DFT (PBEsol) run on Zr₂Mo (P3̄m1, No. 164) finished: crystallographic density Dx = 8.013 g/cm3, average nearest-neighbor distance = 2.856 angstrom, lattice parameter a = 4.695 angstrom, length of lattice vector c = 6.046 angstrom, average distance from the Zr site to its 8 nearest neighbors = 2.939 angstrom
OFR2 run on ZrPd₂Au (I4/mmm, No. 139) finished: electronic DOS in a window of about ±0.2 eV centered on the Fermi energy = 0.328 states/eV per atom, avg. Fermi velocity vF = 5.864 10⁵ m/s